First-principles data

Calculations on rhabdophane-type NdPO4 with r2SCAN meta-GGA yield a mean Bader basin volume (Nd) of 16.7 Å³, a mean Bader basin volume (P) of 2.8 Å³ and a mean Bader basin volume (O) of 16.1 Å³. With r2SCAN meta-GGA, we obtain for Pd6SbAs2 (C2/m) a mean Bader basin volume (Pd) of 16.3 Å³, a mean Bader basin volume (Sb) of 18.4 Å³ and a mean Bader basin volume (As) of 15.7 Å³.